First-principles data

With HSE06, we obtain for Sc2CuAuC in P4/mmm (at 4 GPa) a density of states within about 0.2 eV of the Fermi level of 0.389 states/eV per atom.

Calculations on CaRhAlSi2 in I-4m2 with r²SCAN yield a density of states within about 0.2 eV of the Fermi level of 0.282 states/eV per atom.

Calculations on Si2CGe in P63mc (-2.25% biaxial strain parallel to (0001)) with r²SCAN yield a density of states within about 0.2 eV of the Fermi level of 0.190 states/eV per atom, an energy relative to the unstrained cell of 11.28 meV/atom and a mean in-plane stress, positive in tension of -5.632 GPa.

With rSCAN, we obtain for BaPd2P4 in I4/mmm a density of states within about 0.2 eV of the Fermi level of 0.270 states/eV per atom.

With PBEsol, we obtain for ScLiGa2 in R-3m (lattice fixed to that of ScCuGa2) a density of states within about 0.2 eV of the Fermi level of 0.380 states/eV per atom, a mean Fermi velocity of 5.563 10⁵ m/s, a Drude plasma energy (mean over directions) of 4.482 eV, a Drude plasma energy (in the basal plane) of 4.417 eV, a Drude plasma energy (along c) of 4.611 eV and a resistivity times mean free path, ρλ (mean over directions) of 14.88 10⁻¹⁶ Ω m².

With PBEsol+SOC, we obtain for TiSe in P-6m2 a density of states within about 0.2 eV of the Fermi level of 0.215 states/eV per atom and a mean Fermi velocity of 2.251 10⁵ m/s.

With PBEsol, we obtain for Mn3Ir in Pm-3n (remark: not the ground state) a density of states within about 0.2 eV of the Fermi level of 1.307 states/eV per atom, a spin polarisation near the Fermi level of 6.15 %, a shear modulus (Hill average) of 107.1 GPa, a Young's modulus (Hill average) of 284.0 GPa, an elastic constant C11 of 512.9 GPa and an elastic constant C12 of 151.3 GPa.

With HISS, we obtain for SrCaCuGa in Amm2 a density of states within about 0.2 eV of the Fermi level of 0.611 states/eV per atom and a mean Fermi velocity of 5.122 10⁵ m/s.

With r²SCAN, we obtain for TiV2Ru in F-43m (under 6 GPa) a density of states within about 0.2 eV of the Fermi level of 1.096 states/eV per atom and a mean Fermi velocity of 3.914 10⁵ m/s.

With PBEsol, we obtain for ZrAl2Mn3 in P4/mmm (remark: doubtful: it relaxed to a cell whose proportions differ from the given one's by over 8%) a density of states within about 0.2 eV of the Fermi level of 0.943 states/eV per atom, a spin polarisation near the Fermi level of -68.76 %, a shear modulus (Hill average) of 55.03 GPa, a Young's modulus (Hill average) of 146.0 GPa, an elastic constant C11 of 166.8 GPa and an elastic constant C12 of 131.4 GPa.

Calculations on Ir2CuAl in P4mm with r²SCAN yield a density of states within about 0.2 eV of the Fermi level of 0.712 states/eV per atom, a mean Fermi velocity of 3.703 10⁵ m/s, a Drude plasma energy (mean over directions) of 5.093 eV, a Drude plasma energy (in the basal plane) of 5.914 eV, a Drude plasma energy (along c) of 2.807 eV and a resistivity times mean free path, ρλ (mean over directions) of 9.107 10⁻¹⁶ Ω m².

With r²SCAN, we obtain for L12 TiIr3 in Pm-3m (+2% biaxial strain in the (111) plane, other dimensions held) a density of states within about 0.2 eV of the Fermi level of 0.698 states/eV per atom, a mean Fermi velocity of 4.637 10⁵ m/s, an energy relative to the unstrained cell of 26.82 meV/atom and a mean in-plane stress, positive in tension of 14.17 GPa.

With AM05, we obtain for PtNiSi in P3m1 a density of states within about 0.2 eV of the Fermi level of 0.410 states/eV per atom.

Calculations on rutile-type RuO2 (+3% biaxial strain parallel to (110)) with HSE06 yield a density of states within about 0.2 eV of the Fermi level of 0.196 states/eV per atom.

Calculations on Ti3Zr in Cmmm (lattice fixed to that of Sc3Zr) with PBEsol yield a density of states within about 0.2 eV of the Fermi level of 2.224 states/eV per atom, a mean Fermi velocity of 2.560 10⁵ m/s and a largest spin moment on one atom of 0.000 μB.

With v2-sregTM, we obtain for Zr2TaSiC4 in P3m1 (-1.5% biaxial strain parallel to (11-20)) a density of states within about 0.2 eV of the Fermi level of 0.398 states/eV per atom.

Calculations on hcp Mg in P63/mmc (uniaxial strain ∥ [11-20]: -3.6%, transverse dimensions constant) with WC yield a density of states within about 0.2 eV of the Fermi level of 0.395 states/eV per atom, a mean Fermi velocity of 9.291 10⁵ m/s, a Drude plasma energy (mean over directions) of 7.758 eV, a resistivity times mean free path, ρλ (mean over directions) of 9.565 10⁻¹⁶ Ω m² and a uniaxial stress, positive in tension of -2.820 GPa.

With PBEsol, we obtain for NbTaV in Imma (strained +4.5% in shear between [100] and [001]) a density of states within about 0.2 eV of the Fermi level of 1.253 states/eV per atom, an energy relative to the unstrained cell of 5.478 meV/atom and a shear stress of 2.301 GPa.

With PBEsol, we obtain for Fe7Pt in Im-3m a density of states within about 0.2 eV of the Fermi level of 0.660 states/eV per atom, a spin polarisation near the Fermi level of -14.17 %, a shear modulus (Hill average) of 93.58 GPa, a Young's modulus (Hill average) of 243.2 GPa, an elastic constant C11 of 276.1 GPa and an elastic constant C12 of 165.2 GPa.

With HSE06, we obtain for Y2FeZnC in P4/mmm a density of states within about 0.2 eV of the Fermi level of 0.314 states/eV per atom, a shear modulus (Hill average) of 70.43 GPa, a Young's modulus (Hill average) of 175.3 GPa, an elastic constant C11 of 247.1 GPa, an elastic constant C12 of 22.84 GPa and an elastic constant C13 of 36.48 GPa.

With HSE06, we obtain for Ti2MoGeSi5 in C2 a density of states within about 0.2 eV of the Fermi level of 0.224 states/eV per atom.

With OFR2, we obtain for ZrNi5 in Cmmm (uniaxial strain ∥ [010]: +1.6%) a density of states within about 0.2 eV of the Fermi level of 1.034 states/eV per atom, an energy relative to the unstrained cell of 0.912 meV/atom and a uniaxial stress, positive in tension of 2.012 GPa.

With LDA, we obtain for Y2CuZnAs2O2 in P-4m2 a density of states within about 0.2 eV of the Fermi level of 0.192 states/eV per atom.

Calculations on GeSbAs2 in Cm with SG4 (remark: doubtful: it relaxed to a cell whose proportions differ from the given one's by over 8%) yield a density of states within about 0.2 eV of the Fermi level of 0.429 states/eV per atom and a mean Fermi velocity of 9.956 10⁵ m/s.